SnSe$_{2}$, zirconium at the tin position (Zr$_{Sn}$) in a sheet, 1 in 12 by rev-vdW-DF2 => IP 6.3 eV
ordered Cs$_{0.5}$K$_{0.5}$F (P4/mmm, #123), (110) surface plane, 11.7 Å film by PBE+D3 => IP 4.9 eV
TiS$_{2}$ (P6$_{3}$/mmc, #194), isolated sheet, 2 layers by HSE06 hybrid DFT => IP 7.1 eV
alpha-Ga2O3 (R-3c), (0001) surface, 13.4 Å film by DFT (PBE) => IP 7.0 eV